Compound, Space group, Case, Functional, Remark, Result
Ru2Pt2NiAl5(110) surface, "P4/mmm, #123", thickness t = 4.3 Å, r2SCAN meta-GGA, doubtful, "near-Fermi-level density of states (DOS, window half-width ≈ 0.2 eV) 0.606 states/eV per atom"
Ta5Rh, "Cmmm, #65", -, MS-PBEl, -, "near-Fermi-level density of states (DOS, window half-width ≈ 0.2 eV) 0.705 states/eV per atom"
Sc2ZrPd(110) surface, "P4/mmm, #123", thickness t = 4.6 Å, DFT (PBEsol), -, "near-Fermi-level density of states (DOS, window half-width ≈ 0.2 eV) 1.230 states/eV per atom"
VPd2Cu, -, "(110) film, about 8 Å thick", SG4, -, "near-Fermi-level density of states (DOS, window half-width ≈ 0.2 eV) 0.912 states/eV per atom"
Ni2InSn2, Pmmn, -, r2SCAN meta-GGA, doubtful, "near-Fermi-level density of states (DOS, window half-width ≈ 0.2 eV) 0.319 states/eV per atom"
MoCo3Al2(110) surface, "P4/mmm, #123", thickness t = 7.7 Å, r2SCAN-L, -, "near-Fermi-level density of states (DOS, window half-width ≈ 0.2 eV) 0.843 states/eV per atom"
CeCuOTe(100) surface, "P4/nmm, #129", thickness t = 12.1 Å, optPBE-vdW, -, "near-Fermi-level density of states (DOS, window half-width ≈ 0.2 eV) 1.398 states/eV per atom; spin polarization near the Fermi level 97.75 %; largest single-site spin moment (m_max) 0.913 Bohr magnetons"
Pt3AuZn4(110) surface, "P4/mmm, #123", thickness t = 10.1 Å, r2SCAN+SOC, doubtful, "near-Fermi-level density of states (DOS, window half-width ≈ 0.2 eV) 0.378 states/eV per atom"
Sc4C2F3, "P-3m1, #164", "2D slab, layer count 2", rVV10, -, "near-Fermi-level density of states (DOS, window half-width ≈ 0.2 eV) 0.361 states/eV per atom"
Sr2LaAg6(10-10) surface, "P6/mmm, #191", thickness t = 14.2 Å, HISS, -, "near-Fermi-level density of states (DOS, window half-width ≈ 0.2 eV) 0.431 states/eV per atom"
NbW2S4Te2, Cm, -, rVV10, -, "near-Fermi-level density of states (DOS, window half-width ≈ 0.2 eV) 0.417 states/eV per atom"
TaNb6Co6, R-3m, "(10-11) surface, 4.2 Å film", DFT (PBEsol), -, "near-Fermi-level density of states (DOS, window half-width ≈ 0.2 eV) 1.345 states/eV per atom; spin polarization near the Fermi level -1.89 %; largest single-site spin moment (m_max) 0.644 Bohr magnetons"
Pd5Ag4(100) surface, "I4/mmm, #139", thickness t = 4.2 Å, HSE06 hybrid DFT, -, "near-Fermi-level density of states (DOS, window half-width ≈ 0.2 eV) 0.464 states/eV per atom"
Ta2Nb5, R-3m, "(0001) surface, 6.6 Å film", HSE06 hybrid DFT, -, "near-Fermi-level density of states (DOS, window half-width ≈ 0.2 eV) 0.900 states/eV per atom"
Sc4ZrNi5(110) surface, "P4/mmm, #123", thickness t = 8.8 Å, r2SCAN+rVV10, -, "near-Fermi-level density of states (DOS, window half-width ≈ 0.2 eV) 0.686 states/eV per atom"
Sn3Se4, R-3m, -, rVV10, -, "near-Fermi-level density of states (DOS, window half-width ≈ 0.2 eV) 0.584 states/eV per atom"
Nb3PdS6(11-20) surface, "R-3, #148", thickness t = 5.8 Å, DFT (PBEsol), -, "near-Fermi-level density of states (DOS, window half-width ≈ 0.2 eV) 0.354 states/eV per atom"
HfZrTaS6, "P312, #149", "2D slab, layer count 2", vdW-DF-cx, -, "near-Fermi-level density of states (DOS, window half-width ≈ 0.2 eV) 0.416 states/eV per atom"
Ru6Pt, "R-3m, #166", -, DFT (PBEsol), -, "near-Fermi-level density of states (DOS, window half-width ≈ 0.2 eV) 1.088 states/eV per atom; Voigt–Reuss–Hill shear modulus 191.1 GPa; Young's modulus E in the Hill approximation 481.0 GPa; elastic stiffness c11 631.6 GPa; elastic stiffness c12 210.6 GPa; elastic stiffness c13 165.5 GPa"
CoGaGe(110) surface, "F-43m, #216", thickness t = 11.8 Å, r2SCAN meta-GGA, -, "near-Fermi-level density of states (DOS, window half-width ≈ 0.2 eV) 0.640 states/eV per atom"
ZrIn2(001) surface, "I41/amd, #141", thickness t = 20.3 Å, MVS, -, "near-Fermi-level density of states (DOS, window half-width ≈ 0.2 eV) 0.352 states/eV per atom"
MnFe4(0001) surface, "R-3m, #166", thickness t = 4.0 Å, WC, -, "near-Fermi-level density of states (DOS, window half-width ≈ 0.2 eV) 1.076 states/eV per atom; spin polarization near the Fermi level -5.02 %; largest single-site spin moment (m_max) 2.926 Bohr magnetons"
Ag3Cu2(110) surface, "I4/mmm, #139", thickness t = 7.9 Å, HSE12s, -, "near-Fermi-level density of states (DOS, window half-width ≈ 0.2 eV) 0.220 states/eV per atom"
Rh3Sn(111) surface, "Pm-3m, #221", thickness t = 11.3 Å, DFT (PBEsol), -, "near-Fermi-level density of states (DOS, window half-width ≈ 0.2 eV) 1.128 states/eV per atom"
AgCuAl(010) surface, "P21/m, #11", thickness t = 8.8 Å, r2SCAN meta-GGA, doubtful, "near-Fermi-level density of states (DOS, window half-width ≈ 0.2 eV) 0.322 states/eV per atom"
WRh8(110) surface, "I4/mmm, #139", thickness t = 11.4 Å, r2SCAN meta-GGA, -, "near-Fermi-level density of states (DOS, window half-width ≈ 0.2 eV) 1.144 states/eV per atom"
RuRh3, -, "thin (100)-oriented layer, ca. 8 Å thick", DFT (PBEsol), -, "near-Fermi-level density of states (DOS, window half-width ≈ 0.2 eV) 1.685 states/eV per atom"
Ti2TaFe(110) surface, "P4/mmm, #123", thickness t = 10.5 Å, HSE06 hybrid DFT, -, "near-Fermi-level density of states (DOS, window half-width ≈ 0.2 eV) 0.620 states/eV per atom"
Zr3AlN(110) surface, "Cmcm, #63", thickness t = 9.6 Å, r2SCAN+SOC, -, "near-Fermi-level density of states (DOS, window half-width ≈ 0.2 eV) 0.799 states/eV per atom"
orthorhombic erbium chromite(100) surface, -, thickness t = 5.5 Å, DFT (PBEsol), -, "near-Fermi-level density of states (DOS, window half-width ≈ 0.2 eV) 1.577 states/eV per atom; largest single-site spin moment (m_max) 2.703 Bohr magnetons"
PtB, P-3m1, -, r2SCAN meta-GGA, -, "near-Fermi-level density of states (DOS, window half-width ≈ 0.2 eV) 0.088 states/eV per atom"
V5Ga3, "I-4m2, #119", -, HSE06 hybrid DFT, -, "near-Fermi-level density of states (DOS, window half-width ≈ 0.2 eV) 0.409 states/eV per atom"